Computed values

r²SCAN molecular dynamics gives the recoil ejection of O from the surface of bare bixbyite Y2O3(111) (11.09 eV primary knock-on atom O, 1.36 Å deeper than the outermost atom, 4 O–Y bonds to the slab, directed along the normal toward vacuum, 1.94 nm² cell, 0 K, one simulation) a potential energy gain after 42.55 fs of 7.95 eV, a potential energy gain after 52.71 fs of 8.52 eV, a potential energy gain after 63.98 fs of 8.92 eV and a potential energy gain after 74.17 fs of 9.08 eV.
r²SCAN molecular dynamics predicts that one impact of a neutral 50 eV Ar atom on restructured a-Si3N4 with NH2 and NH (impinging normally, impact parameters 1.32 Å (N, 3.1 Å below the top) and 1.86 Å (N, 2.8 Å below the top), slab 0 K, depth below the host's uppermost atom, negative if above) (remark: one trajectory, not a mean; a learned potential made the glass) has a potential energy gain after 0.8 fs of -0.03 eV, a potential energy gain after 5 fs of -0.02 eV, a potential energy gain after 9.2 fs of 0.10 eV, a potential energy gain after 13.4 fs of 1.03 eV, a potential energy gain after 17.6 fs of 5.12 eV and a potential energy gain after 22.9 fs of 17.89 eV.
r²SCAN molecular dynamics predicts that one impact of a neutral 25 eV Ar atom on uncovered amorphous Al2O3 surface (normal incidence, aimed at a point 0.1 Å from the middle of the widest gap between the top atoms, trajectory passing 0.60 Å from O 1.6 Å below the top and 1.78 Å from Al 1.7 Å below the top, slab at 0 K, depth measured down from the host's highest atom, negative above it) (remark: the total energy wasn't well conserved; one trajectory, not a mean; a learned potential made the glass) has a potential energy gain after 264 fs of 7.40 eV.
r²SCAN molecular dynamics predicts that the recoil ejection of AlBr from the surface of initially clean Al(111) surface with Br at a coverage of 4.8 × 10¹⁴ cm⁻² (outward-normal kick to the whole AlBr group incl. shared ligands, 7 Al-Al and 1 Br-Al bonds to the surface, Al 3.38 Å below the highest atom, 0.83 nm² cell, 0 K, single trajectory at 3.276 eV recoil) has a potential energy gain after 249.22 fs of 2.49 eV, a potential energy gain after 331.03 fs of 2.81 eV and a potential energy gain after 416.74 fs of 2.75 eV.
r²SCAN molecular dynamics gives one impact of a neutral 50 eV Ar atom on Si(100)-2×1 fully covered by H-Si-Si-H dimers (incident along the normal, aimed at a point 0.1 Å from the middle of the widest gap between the top atoms, on a line that passes 1.91 Å from Si 1.2 Å below the top and 0.15 Å from Si 2.5 Å below the top, slab at 0 K, depth below the host's uppermost atom (above it counts as negative)) (remark: one trajectory, not a mean) a potential energy gain after 26.9 fs of 20.16 eV, a potential energy gain after 29.2 fs of 24.33 eV, a potential energy gain after 120.6 fs of 21.32 eV, a potential energy gain after 246 fs of 15.64 eV, a potential energy gain after 413.2 fs of 14.20 eV and a potential energy gain after 538.6 fs of 13.18 eV.
r²SCAN molecular dynamics predicts that the recoil ejection of H2O from the surface of initially bare amorphous HfO2, then with 7.5 HCl per nm² added (H2O with no covalent bonds to the surface and its O 0.14 Å below the highest atom, kicked as a whole along the outward normal with 0.671 eV, 1.19 nm² cell, 0 K, single trajectory) (remark: may be off, as the trajectory didn't conserve energy well; a learned potential made the glass) has a potential energy gain after 20.8 fs of 0.16 eV, a potential energy gain after 43.3 fs of 0.32 eV, a potential energy gain after 71.8 fs of 0.45 eV and a potential energy gain after 104.8 fs of 0.50 eV.
r²SCAN molecular dynamics predicts that the recoil ejection of Si(OH)2 from the surface of a-SiO2 with 2.1 OSi(CH3)3 and 2.1 OH per nm² (single trajectory, recoil energy 17.43 eV, whole Si(OH)2 group kicked along the outward surface normal, 2 Si–O bonds to the surface, group's Si atom 4.83 Å below the topmost atom, 1.45 nm² cell, 0 K) (remark: may be off, as the trajectory didn't conserve energy well; a learned potential made the glass) has a potential energy gain after 340.7 fs of 12.64 eV, a potential energy gain after 395.72 fs of 12.94 eV, a potential energy gain after 454.26 fs of 12.22 eV and a potential energy gain after 501.87 fs of 12.37 eV.
r²SCAN molecular dynamics gives the recoil ejection of W from the surface of initially bare W(110), then modified (added Cl: 4.7 per nm²) (kick along the outward normal to the W atom, which has 10 W-W and 2 W-Cl bonds to the surface and lies 1.83 Å below the highest atom, 0.85 nm² cell at 0 K, one trajectory after a recoil of 13.31 eV) a potential energy gain after 158.46 fs of 10.79 eV, a potential energy gain after 203.11 fs of 10.54 eV, a potential energy gain after 252.23 fs of 10.72 eV, a potential energy gain after 314.75 fs of 9.78 eV and a potential energy gain after 377.26 fs of 10.34 eV.
r²SCAN molecular dynamics predicts that one impact of a neutral 35 eV Ar atom on O/Mo(110) (2×1), θ = 0.5 ML, threefold-hollow adsorption (normal incidence (polar angle 0°), impact parameter 0.1 Å to the highest atom (O), 0.10 Å to O 1.1 Å above the top and 1.65 Å to Mo at the top, slab temperature 0 K, depths below the host's topmost atom, negative above) (remark: one trajectory, not a mean) has a potential energy gain after 1 fs of -0.01 eV, a potential energy gain after 6 fs of 0.12 eV, a potential energy gain after 11 fs of 1.70 eV, a potential energy gain after 16.1 fs of 8.50 eV, a potential energy gain after 23.1 fs of 16.58 eV and a potential energy gain after 52.8 fs of 13.25 eV.
r²SCAN molecular dynamics gives the recoil ejection of OH from the surface of rearranged form of hydroxylated hexagonal La2O3(0001), with OH (single trajectory, recoil energy 6.239 eV, whole OH group kicked along the outward surface normal, 2 O–La bonds to the surface, group's O atom 0.76 Å below the topmost atom, 1.20 nm² cell, 0 K) a potential energy gain after 6.49 fs of 0.54 eV, a potential energy gain after 13.42 fs of 1.43 eV, a potential energy gain after 19.66 fs of 2.07 eV, a potential energy gain after 27.79 fs of 2.70 eV, a potential energy gain after 36.62 fs of 3.24 eV and a potential energy gain after 45.62 fs of 3.67 eV.
r²SCAN molecular dynamics predicts that the recoil ejection of N from the surface of initially clean Cu(111) surface with N at a coverage of 1.5 × 10¹⁴ cm⁻² (3.786 eV primary knock-on atom N in the topmost position, 3 N–Cu bonds to the slab, directed along the normal toward vacuum, 0.66 nm² cell, 0 K, one simulation) has a potential energy gain after 7.93 fs of 1.29 eV, a potential energy gain after 18.96 fs of 2.61 eV, a potential energy gain after 34.93 fs of 3.14 eV, a potential energy gain after 54.58 fs of 3.40 eV and a potential energy gain after 82.65 fs of 3.57 eV.
r²SCAN molecular dynamics gives one impact of a neutral 25 eV H atom on one-layer-thick 2D WS2 (normally incident, impact parameters 0.49 Å (S, at the top) and 1.42 Å (W, 1.6 Å below the top), 0 K, depth zero at the highest host atom, positive inward, negative outward) (remark: the pseudopotentials make the closest collision's repulsion too low; one trajectory, not a mean) a potential energy gain after 72.7 fs of 4.97 eV and a potential energy gain after 565.3 fs of 5.33 eV.
r²SCAN molecular dynamics predicts that the recoil ejection of F from the surface of rearranged form of fluorinated β-Ga2O3(010), with terminal F and bridging F (θ = 25° from the outward normal, φ random over open azimuths, highest atom F bound to the surface by 1 F-Ga bond, E_R = 6.078 eV, 1.37 nm² cell, T = 0 K, one trajectory) has a potential energy gain after 8.54 fs of 1.95 eV, a potential energy gain after 17.94 fs of 3.62 eV, a potential energy gain after 35.38 fs of 4.71 eV and a potential energy gain after 58.34 fs of 5.21 eV.
r²SCAN molecular dynamics predicts that one impact of a neutral 25 eV Ar atom on clean MgO(100) (incident along the normal, aimed at a point 0.1 Å from the middle of the widest gap between the top atoms, on a line that passes 1.40 Å from O at the top and 1.45 Å from Mg at the top, slab at 0 K, depths below the host's highest atom, negative above it) (remark: the total energy wasn't well conserved; one trajectory, not a mean) has a potential energy gain after 217.7 fs of 6.85 eV.
r²SCAN molecular dynamics gives one impact of a neutral 50 eV Ar atom on freestanding monolayer h-BN (incident at 75° from the normal, on a line that passes 1.94 Å from N at the top and 1.56 Å from B at the top, slab at 0 K, depths below the host's highest atom, negative above it) (remark: one trajectory, not a mean) a potential energy gain after 25.9 fs of 0.46 eV, a potential energy gain after 30.1 fs of 0.80 eV, a potential energy gain after 51.5 fs of 3.06 eV, a potential energy gain after 69.1 fs of 2.32 eV, a potential energy gain after 95.5 fs of 1.85 eV and a potential energy gain after 117.4 fs of 2.07 eV.
r²SCAN molecular dynamics predicts that one impact of a neutral 75 eV Ar atom on clean Ru(0001) surface (normal incidence, aimed 0.1 Å from the center of the widest gap in the top layer, impact parameters 1.46 and 1.58 Å to two top-layer Ru atoms, slab temperature 0 K, depth measured from the topmost host atom (negative above it)) (remark: one trajectory, not a mean) has a potential energy gain after 112.4 fs of 51.96 eV, a potential energy gain after 154.4 fs of 37.31 eV and a potential energy gain after 664 fs of 14.03 eV.
r²SCAN molecular dynamics gives the recoil ejection of NH3 from the surface of clean TiN(100) surface after addition of 22.4 H/nm² (NH3 with 1 N-Ti bond to the surface given 1.163 eV of translational energy straight out along the normal, its N starting 0.64 Å under the highest atom, single run in a 0.71 nm² cell at 0 K) (remark: may be off, as the trajectory didn't conserve energy well) a potential energy gain after 14.8 fs of 0.36 eV, a potential energy gain after 34.3 fs of 0.74 eV, a potential energy gain after 59.8 fs of 0.85 eV, a potential energy gain after 88.3 fs of 0.86 eV and a potential energy gain after 119.8 fs of 0.93 eV.
r²SCAN molecular dynamics predicts that the recoil ejection of ZrF from the surface of m-ZrO2(-111) fluorinated to 18.0 F atoms/nm² (17.5 eV recoil along the outward surface normal applied to ZrF as a unit, bridging ligands included, 3 Zr-O, 3 Zr-F and 1 F-Zr surface bonds, Zr 2.30 Å beneath the topmost atom, 1.33 nm² supercell, T = 0 K, single MD trajectory) (remark: may be off, as the trajectory didn't conserve energy well) has a potential energy gain after 94.34 fs of 8.93 eV, a potential energy gain after 121.93 fs of 10.24 eV, a potential energy gain after 156.41 fs of 10.23 eV, a potential energy gain after 216.1 fs of 10.27 eV, a potential energy gain after 278.72 fs of 10.61 eV and a potential energy gain after 326.72 fs of 10.53 eV.
r²SCAN molecular dynamics gives the recoil ejection of N from the surface of GaN(0001), with H on three in four of the top Ga atoms (11.93 eV primary knock-on atom N, 2.31 Å deeper than the outermost atom, 4 N–Ga bonds to the slab, directed along the normal toward vacuum, 1.05 nm² cell, 0 K, one simulation) a potential energy gain after 50.73 fs of 8.03 eV, a potential energy gain after 67.12 fs of 10.07 eV and a potential energy gain after 87.45 fs of 8.92 eV.